Calculated properties

According to HSE06, BaCaN4 [C2] (-3% biaxial strain in the (001) plane, other dimensions held) has a N(E) within ~0.2 eV of EF of 0.323 states/eV per atom.
At the PET-OMAD-S (machine-learned potential) level, GaAlB2N4 [R3m] (-1% (0001) biaxial strain) shows a cell volume per atom of 8.2 Å³ per atom.
At the LDA level, HfNi3 [Pm-3m] shows a N(E) within ~0.2 eV of EF of 0.647 states/eV per atom and a mean Fermi velocity ⟨vF⟩ of 1.317 10⁵ m/s.
At the r²SCAN level, CaIn3 [Fm-3m] shows a cell volume per atom of 26.8 Å³ per atom.
According to r²SCAN, CdVO3 [Cmcm] has a lowest ω_opt(Γ) (< 0 if imaginary) of 58.88 cm-1.
According to PBEsol, Ta6Cr2FeCo3 [Immm] has a total magnetic moment per atom of 0.37 μ_B/atom.
At the PET-MAD-S 1.6 (machine-learned potential) level, rock-salt scandium monosulfide [Fm-3m] ([001] axis strained uniaxially by -2.25%) shows a lowest ω_opt(Γ) (< 0 if imaginary) of 316.1 cm-1.
According to r²SCAN+D3(BJ), Mg2YSbO6 [R-3] (at the lattice parameters of Mg2BiSbO6) has an εs of 12.2.
According to PBEsol, Li2InGaO4 [I-4] (pressurized to 6 GPa) (remark: without LO-TO splitting) has a highest-frequency Γ mode without LO–TO splitting of 663 cm-1.
At the PET-OMat-S (machine-learned potential) level, BaPdLiGa [R3m] (at the lattice parameters of BaPdCuGa) shows a lowest ω_opt(Γ) (< 0 if imaginary) of 45.08 cm-1.
At the PBEsol level, Al2CO [I-42d] (+1% uniaxial strain along [100]) shows a lowest ω_opt(Γ) (< 0 if imaginary) of 263.6 cm-1, a mean κ_lat (T = 300 K) of 42.01 W/m-K, a κ_lat ⊥ c at room temperature of 39.94 W/m-K, a c-axis lattice thermal conductivity at room temperature of 46.15 W/m-K and an average lattice thermal conductivity of the isotopically pure crystal at room temperature of 42.07 W/m-K.
According to PBEsol, K4SeTe [R-3m] has a GH of 7.59 GPa, an E_Hill of 19.61 GPa, a stiffness matrix element C11 of 25.18 GPa, a stiffness matrix element C12 of 10.75 GPa and a stiffness matrix element C13 of 10.96 GPa.
According to r²SCAN, Mg2ZnO3 [P-3m1] has a frequency of the highest optical mode at Γ in the computed cell of 635.0 cm-1.
According to TASK, OsGa3 [P4_2/mnm] (pressurized to 6 GPa) has a calculated min. direct gap of 1.396 eV.
According to rev-vdW-DF2, Ga2Sb [P6_3/mmc] has a formation energy of 0.05 eV/atom.
At the PET-OMat-S (machine-learned potential) level, CdYAsSe [R3m] shows a formation energy of -0.83 eV/atom.
At the PBEsol level, CuMg3Zn2 [Amm2] shows a cell volume per atom of 17.4 Å³ per atom.
According to r²SCAN, PbSi3CGe3 [Pmm2] (remark: without LO-TO splitting) has a highest-frequency Γ mode without LO–TO splitting of 749 cm-1.
At the PBEsol level, Ca3In2O6 [I4/mmm] shows a cell volume per atom of 14.4 Å³ per atom.
At the PBEsol+DMFT level, AgRhSe2 [R3m] shows a calculated band-gap energy of 0.49 eV.
At the AM05 level, CdSiN2 [R-3m] shows a formation energy of 0.31 eV/atom.
According to PBEsol, Nb2WC2 [R3m] has a lowest ω_opt(Γ) (< 0 if imaginary) of 114.1 cm-1, an e-ph resistivity at room temperature (I ∥ ab) of 24.57 micro-ohm cm, a c-axis resistivity due to electron-phonon scattering at room temperature of 16.92 micro-ohm cm, an EPC constant λ of 0.714 and an electron mean free path (EMFP) at room temperature of 4.151 nm.
At the r²SCAN level, MgSnPAs [R3m] shows a formation energy of -0.38 eV/atom.
At the r²SCAN level, L12 Pt3Ag (+0.8% (001) biaxial strain) shows a calculated band-gap energy of 0.00 eV.
At the r²SCAN level, Pb3Sc4O9 [R-3] shows a cell volume per atom of 13.9 Å³ per atom.
At the r²SCAN level, Ba4Se2STe [Pmmm] shows a cell volume per atom of 37.6 Å³ per atom.
According to HSE06, NaLiGa2Te4 [I-4] has a calculated min. direct gap of 2.441 eV.
According to MACE-MPA-0+D3(BJ) (machine-learned potential), La2SeSO6Cl2 [Pm] has an elastic Debye temperature θD of 238.1 K.
According to PBEsol, NaLaTe2 [R-3m] has an εs of 15.3.
At the MS-B86bl level, V2Ru [P-3m1] shows a N(E) within ~0.2 eV of EF of 0.529 states/eV per atom.
At the r²SCAN level, BaSiP2O8 [C2/m] shows a unit cell dimension a of 7.903 angstrom, a b-axis lattice constant of 4.974 angstrom, a unit-cell edge length c of 7.658 angstrom, a volumetric mass density of 3.933 g/cm3, a mean NN distance of 1.650 angstrom and a ∠(a, c) of the conventional cell of 94.72 deg.
At the HISS level, LuNbN2 [P6_3/mmc] shows an electron effective mass of 0.31 mₑ.